First-principles data

ZrSeTe, sheet, two layers, turned 180°, Se over Zr by PBE+D3(BJ) -> density of states N(E) averaged over approximately E_F ± 0.2 eV 0.264 states/eV per atom, binding energy per unit area between the two layers 0.437 J/m^2